First-principles data

Crystal, Case, Method, Remark, Log10 of the uptake rate on Mo(110) over that on Si3N4 (250 °C), Log10 of the uptake rate on Mo(110) over that on Si3N4 (400 °C)
clean Mo(110) vs. a-Si3N4 bearing 4.3 NH2/nm² and 4.3 NH/nm², "initial uptake of MoCl5 after the inhibitor tris(dimethylamino)(methyl)silane (100 Pa; a layer with a one-molecule gap in each cell wherever it stays), precursor at 10 Pa", transition-state theory on r2SCAN+rVV10 (no better than guessing on published processes), "this method missed its lab check on sticking probabilities; first steps on ideal surfaces, not a film's selectivity; one patch of a glass that a learned potential made; the slab has a lower form; this approach missed its lab check on selectivity; uptake on Mo(110) may be too high; uptake on Si3N4 may be too high", 0.0, 0.1